Simulation summary

We ran rev-vdW-DF2 on Ru(10$\bar{1}$5) with adsorbed CHC(C)C and found that its shortest adsorbate-to-substrate C–Ru bond distance is 1.98 Å, its longest C–C bond in the adsorbed species is 1.51 Å and its intra-adsorbate C–H bond length is 1.10 Å.